First-principles data

At the B2GP-PLYP-D3(BJ)//ωB97X-D3(BJ) level, the removal of one hydrogen atom from an isolated GeHCl<sub>2</sub> molecule to leave GeCl<sub>2</sub> (remark: not checked against measurements) shows a D_0 of 1.23 eV.

At the DFT-r2SCAN level, an isolated 1.29 nm thick (100) slab of AlNi (space group Pm-3m) (9 atomic planes, both outermost planes Al, [011] transport at 300 K) (remark: not checked against measurements) shows a ballistic electrical conductance per unit transverse length of 15.7 G₀/nm, a ballistic conductance per unit cross-sectional area of 0.946 ×10¹⁵ S/m², a per-area ballistic conductance ratio (G/A)/(G/A)_bulk of 0.920 and a conductivity relative to bulk at the same constant relaxation time of 0.956.

At the r²SCAN + transition-state theory with a kT/h prefactor level, a Si dangling bond (backed by three Si) near the interface of Si2N2O on Si(001) (1.0 Å into the Si from interface 2, total charge 0, reaction: Si• + H2 → Si-H + H) (remark: one path at one site in one model; the released atom ends up bonded, not free; an end point may not be fully relaxed; the same calculation in HSE06 missed its lab check) shows a base-10 logarithm of the zero-point-corrected forward rate in s⁻¹ at 125 °C of 4.7 and a base-10 logarithm of the zero-point-corrected forward rate in s⁻¹ at 400 °C of 8.3.

According to B2GP-PLYP-D3(BJ)//ωB97X-D3(BJ), the gas-phase dissociative ionization e⁻ + V(OMe) → V + OCH3⁺ (rearranged) + 2 e⁻ (remark: not checked against measurements; a ground state's spin is unsure) has a 0 K thermochemical threshold energy of 10.92 eV.

At the ωB97M-V//ωB97X-D3(BJ) level, the gas-phase dissociative ionization e⁻ + MgCl(NMe2) → Mg(NMe2) + Cl⁺ + 2 e⁻ (remark: not checked against measurements) shows a 0 K thermochemical threshold energy of 17.89 eV.

According to DFT-r2SCAN, a Ga atom (bonded to 4 O; 2.62 Å from the defect) at interstitial H (charge -1; as H on metal; nearest metals In at 1.7 Å, Ga at 2.5 Å, Ga at 2.6 Å, Ga at 3.3 Å and Ga at 3.3 Å) in amorphous multicomponent oxide with In, Ga and Zn cations in a mole ratio of 2:2:1 (remark: not checked against measurements; a learned potential made the glass; the structure isn't a minimum in HSE06; usually not the lowest form at this charge; without the cell's charged background, about 0.2 eV higher per unit of positive charge; with the core hole its sign may differ) has an initial-state chemical shift of the Ga 1s binding energy from its mean in the defect-free film of 0.37 eV and a Ga 1s binding energy shift in the initial-state approximation, relative to the same atom without the defect of -0.18 eV.

At the PBEsol ΔSCF on r²SCAN+rVV10 geometries level, a C atom (in C4H13N2Si; bonded to 3 H and N; one of 4 alike) of reacted SiH(NMe2)3 (split into C4H13N2Si (on O) and C2H6N (on Si)) on surface of dried amorphous SiO<sub>2</sub>, with exposed Si atoms under strain and 1.4 free OH per square nanometre (adsorption density 0.69 nm⁻²) (remark: not checked against measurements; one small patch, and a learned potential made the glass; the surface is metastable, as it has a lower form; other products may be lower) shows a C 1s binding energy shift with respect to C bound to 3 H and one N in gaseous tris(dimethylamino)silane of 0.09 eV.

According to DFT (LDA), a rutile TiO<sub>2</sub> supercell (8 formula units) containing 1 oxygen vacancy and 2 Y substituting for Ti (lowest-energy configuration found, (110) film under 0% biaxial strain, space group Imm2, ideal rutile axes with a ≤ b, single domain, 0 K, constant strain) (remark: the same calculation in r2SCAN+rVV10 missed its lab check; for one orientation of the dopants; undoped rutile TiO2 comes out much too soft) has a lowest principal static k-value of 13.9, an intermediate principal static relative permittivity of 39.6 and a largest principal static dielectric constant of 43.8.

According to rev-vdW-DF2, C at the coincidence interface of Ru(0001) with two sheets of graphene (one solute atom per 0.82 nm², matched at 13:16 surface cells, rotated by 13.9°, graphene strained by -1% and -1%) (remark: the same calculation in r2SCAN missed its lab check; an idealized interface, with no sites tried inside the graphene) has a Rice-Wang change in work of separation per solute atom, solute on the Ru fracture surface (negative if embrittling) of -1.33 eV.

At the harmonic transition-state theory on r²SCAN+rVV10//rev-vdW-DF2 level, the reaction cyclo[CH(SiH)CHCHCHCH]* → (Cp)* + SiH* on Sc/Si-terminated ScSi(010) (axes c < a < b) (remark: the same calculation in rev-vdW-DF2 missed its lab check on barriers; the program warned about an electronic state; the saddle has no imaginary mode on a rigid slab) shows a base-10 logarithm of the forward reaction rate constant in s⁻¹ at 200 °C of 9.3, a base-10 logarithm of the forward reaction rate constant in s⁻¹ at 300 °C of 9.9, a base-10 logarithm of the forward reaction rate constant in s⁻¹ at 400 °C of 10.2 and a common logarithm of the rate constant of the back reaction in s⁻¹ per site, at 300 °C and unit coverages of -3.2.

According to HSE06-D3//r²SCAN+rVV10, acetic acid adsorbed on Si(111), with one H on each top Si atom (molecular adsorption, coverage 0.87 nm⁻²) (remark: not checked against measurements; at best metastable, as a reacted form is lower in r2SCAN+rVV10) has an E<sub>ad</sub> (negative values indicate attraction to the surface) of -0.25 eV.

According to DFT-PBEsol, the band of the symmetric N-C stretch of CH3 bonded to N (mixed with the rock of CH3 bonded to N; 3 modes per cell) at the reacting site after the step Ge-H* + Hf(NMe2)4 → Ge-Hf(NMe2)3* + HNMe2 on H-terminated Ge(100)-(2×1) (one H per dimer atom) (cell area 1.3 nm²) (remark: not checked against measurements; the product may have lower forms; rough, from few k-points) has an in-plane infrared intensity I<sub>x</sub> + I<sub>y</sub> per cell of 320 km/mol.

According to optB88-vdW//rev-vdW-DF2, surface-bound Rh(CH<sub>3</sub>C(O)CHC(CH<sub>2</sub>)O)(C<sub>2</sub>H<sub>4</sub>)<sub>2</sub> on rhodium (211) (remark: the same calculation in rev-vdW-DF2 missed its lab check) has an energy of formation from Rh(s), CH<sub>4</sub>(g), H<sub>2</sub>O(g) and H<sub>2</sub>(g) of 6.40 eV.

At the r²SCAN with HSE06 band edges level, interstitial Si in wurtzite InN (space group P63mc) (with the pure elements as reservoirs) (remark: an unsure finite-size correction; a lower state may be missing; not checked against measurements) shows a formation energy (E<sub>F</sub> = E<sub>g</sub>/2) of -1.12 eV and a stable charge state q at midgap E<sub>F</sub> of 4 e.

According to DFT-PBEsol, Sr+Sn co-substituted AlN in the zinc blende structure (cation site fractions: Sr 4.17%, Sn 4.17%) (σ = 0, single SQS configuration, Al<sub>44</sub>Sr<sub>2</sub>Sn<sub>2</sub>N<sub>48</sub>) (remark: the same calculation in HSE06 missed its lab check) has a calculated bandgap energy (counting any defect levels) of 1.70 eV.

According to DD-PBE0 on HSE06 geometries, Al<sub>Ti</sub> in rutile TiO<sub>2</sub> (charge +1, spin 1, about Cs symmetry, nucleus: O with 2 Ti at 1.90 to 2.01 Å and 1 Al at 1.91 Å, 2.68 Å from the atom with the most spin) (remark: the sign means little, as η is near 1) has a ¹⁷O quadrupole coupling constant of -1.80 MHz.

According to RPBE//r²SCAN+rVV10, MoO2Cl2 adsorbed on clean (111) surface of copper (0.88 nm² supercell) (remark: not checked against measurements) has a molecular adsorption energy (negative if bound) of 0.48 eV.

At the LAK on r²SCAN geometries level, bulk GaAs (F-43m) in which Te substitutes for 6.25% of the As (N_Te = 1.4×10²¹ cm⁻³) (periodic dopants in charge state q = 0, undoped lattice parameters from r2SCAN, w/o SOC) (remark: the same calculation in HSE06 missed its lab check; the sampled k-points may miss some valleys) shows a Fermi level position above the VBM of 2.104 eV, an energy upshift ΔE of the fundamental absorption edge of 0.757 eV, an electron optical effective mass of 0.250 m_0 and a Drude plasma frequency of 2.75 eV.

At the DFT-r2SCAN level, V<sub>Si</sub> in IrSi (space group Pnma) (remark: this method missed its lab check on diffusion in compounds; the perfect crystal would probably distort at 0 K; the crystal distorts easily, so it may depend on the cell) shows a b-axis migration barrier of 1.18 eV.

At the ωB97M-V without VV10//ωB97X-D3(BJ) level, gaseous AsMe2 (name: dimethylarsenic) shows a total dipole moment of 1.03 D.

According to r²SCAN ΔSCF, an O atom (of a hydroxyl; neighbours Ga at 1.94 Å (which has 4 O), Zn at 2.19 Å (4 O), Zn at 2.21 Å (4 O); H at 0.989 Å; 0.99 Å from the defect) at interstitial H (charge +1; as a hydroxyl; nearest metals Ga at 2.4 Å, Ga at 2.6 Å, Zn at 2.7 Å, Zn at 2.9 Å and In at 3.2 Å) in underdense amorphous InGaZnO<sub>4</sub> of density 4.75 g/cm³ (remark: a learned potential made the glass; without the cell's charged background, about 0.2 eV higher per unit of positive charge) has an O 1s binding energy relative to the average for oxygen in the defect-free film of 1.67 eV.

According to PW6B95-D3(BJ)//ωB97X-D3(BJ), the gas-phase reaction Al(CH3)3 + cyclo[OSiH2OSiH2OSiH2OSiH2] → Al(OSiH2OSiH2OSiH2OSiH2CH3)(CH3)2 (second reactant: a molecular model of a siloxane ring of four Si; surface modeled: silica) (remark: not checked against measurements) has a 298 K activation enthalpy for the singlet channel measured from the separated-reactant asymptote of 12.2 kJ mol⁻¹.

At the r²SCAN-D4//PBE0-D3(BJ) level, the gas-phase reaction Ba(OiPr)2 → Ba(OH)(OiPr) + propene (remark: not checked against measurements) shows a one-step enthalpic barrier at 298 K of 247.5 kJ mol⁻¹.

At the r²SCAN+rVV10 level, a free-standing (011) slab of monoclinic (P21/c) HfO<sub>2</sub> with 6 cation layers (no adsorbates) (remark: the same calculation in HSE06 missed its lab check; the k-mesh can miss a band edge) shows a bulk-referenced ionization potential (average of the two surfaces) of 6.35 eV.

According to DFT-r2SCAN, 1/2[1-11](110) slip in GaNi (space group Pm-3m) has a length of the slip vector, b of 2.492 Å.

According to ωB97X-D3(BJ), gaseous Ru(MeCp)(dmpd)⁻ (doublet, rearranged, anion of: (2,4-dimethylpentadienyl)(methylcyclopentadienyl)ruthenium) (remark: the ion is at best metastable) has a Hirshfeld charge on Ru of 0.27 e and a Hirshfeld spin population on the Ru atom of 0.69.

At the DFT-HSE06 level, V_O with added N near the a-Al<sub>2</sub>O<sub>3</sub>/a-InGaZnO<sub>4</sub> interface (distance from interface 2 into the amorphous Al<sub>2</sub>O<sub>3</sub>: 1.4 Å) (remark: one site in one model; includes a wider rearrangement of the stack; this method missed its lab check) shows a +3/0 trap level above the valence band edge of amorphous InGaZnO<sub>4</sub> of 1.32 eV.

At the harmonic transition-state theory on RPBE//rev-vdW-DF2 level, Ti(HBr)NBr<sub>3</sub>* formation from Ti(NH)Br<sub>4</sub>* on N/Ti-terminated TiN(100) (remark: no saddle was found on the path) shows a base-10 logarithm of the forward reaction rate constant in s⁻¹ at 200 °C of 0.7, a base-10 logarithm of the forward reaction rate constant in s⁻¹ at 300 °C of 3.1 and a base-10 logarithm of the forward reaction rate constant in s⁻¹ at 400 °C of 4.8.

According to HSE06 (partly with r²SCAN force constants) + T-matrix and Boltzmann transport, Cr on Ga's site in wurtzite GaN (space group P63mc) (charge +1, 2 unpaired electrons, no free-carrier scattering, 1e20 defects/cm³, averaged over directions) (remark: the same calculation in r2SCAN missed its lab check on dopants that give free carriers; leaves out scattering by the defect's spin or reorientation; the change in the bonds probably reaches beyond the atoms calculated; from a small supercell, whose images affect the defect strongly) has a lattice thermal conductivity at 300 K with defect scattering from the mass difference only of 214 W/(m K).

At the HSE06 on r²SCAN geometries level, the intrinsic stacking fault (ISF) on (111) in ZnSe (space group F-43m) (n = 10×10²⁰ cm⁻³) (remark: not checked against measurements; the cell has little or no gap) shows a planar fault energy of 20.7 mJ/m².

According to HSE06 ΔSCF, a Si atom (bonded to 3 Si at 2.30 to 2.36 Å; 0.0 Å from the defect's centre; 1.8 Å into the Si from the interface) at a Si dangling bond (backed by three Si, a centre of the Pb family) (charge -1; 1.8 Å into the Si from the interface) in a stack of (110)Si/SiO<sub>2</sub> structure (model no. 2) (remark: atoms' shifts narrowly missed their lab check; one small model of the interface; the frozen core made Si's shifts 12% too large in test molecules) has a Si 2p XPS chemical shift from the mean binding energy inside the defect-free silicon of -1.53 eV.

At the collision theory for hard spheres 5 Å across level, the gas-phase oxidative addition PtCl2(CO) + SiH2Cl2 → PtH(SiHCl2)Cl2(CO) (remark: not checked against measurements; no saddle was found, and the real rate may be far lower; may be far slower at low pressure) shows a decadic logarithm of an upper limit on the reaction rate constant in cm³ per molecule per second at 100 °C in the high-pressure limit of -9.6, a decadic logarithm of an upper limit on the reaction rate constant in cm³ per molecule per second at 200 °C in the high-pressure limit of -9.5, a decadic logarithm of an upper limit on the reaction rate constant in cm³ per molecule per second at 300 °C in the high-pressure limit of -9.5 and a decadic logarithm of an upper limit on the reaction rate constant in cm³ per molecule per second at 400 °C in the high-pressure limit of -9.5.